pristine cobalt (0001) substrate, Cl atom (bonded to 3 Co of the surface; one of 2 alike) of the adsorbed product of the step MoCl4* → MoCl3* + Cl* (earlier: MoCl5 dissociates at its bond to Cl), θ = 1.19 nm⁻² by RPBE ΔSCF on r²SCAN+rVV10 geometries (remark: not checked against measurements; the product may have lower forms) → chemical shift of the chlorine 2p3/2 binding energy relative to chlorine bonded to hydrogen in HCl vapour, corrected by adding the work function of the adsorbate-free surface -4.01 eV
pristine copper (111) substrate, Cl atom (bonded to As; one of 2 alike) of intact adsorbed AsCl3, θ = 1.14 nm⁻² by RPBE ΔSCF on r²SCAN+rVV10 geometries (remark: not checked against measurements; at best metastable, as a reacted form is lower) → chemical shift of the chlorine 2p3/2 binding energy relative to chlorine bonded to arsenic in AsCl₃ vapour, corrected by adding the work function of the adsorbate-free surface -3.01 eV
O-covered Ir(111) (0.25 ML, fcc sites, 2×2), Cl atom (bonded to W; Cl-W 2.26 Å; one of 2 alike) of intact adsorbed WCl5, θ = 0.98 nm⁻² by PBEsol ΔSCF on r²SCAN+rVV10 geometries (remark: not checked against measurements; a bond of the surface opens) → chemical shift of the chlorine 2p3/2 binding energy relative to chlorine bonded to hydrogen in HCl vapour, corrected by adding the work function of the adsorbate-free surface -3.48 eV
am-SiO₂ with a surface F concentration of 4.1 at./nm², Cl atom (bonded to Si of the surface) of reacted BCl3 (split into BCl2 (on O) and Cl (on Si)), θ = 0.69 nm⁻² by PBEsol ΔSCF on r²SCAN+rVV10 geometries (remark: not checked against measurements; one small patch, and a learned potential made the glass; the surface is metastable, as it has a lower form; other products may be lower) → Cl 2p3/2 BE shift (reference: Cl attached to B in BCl₃ vapor) -0.89 eV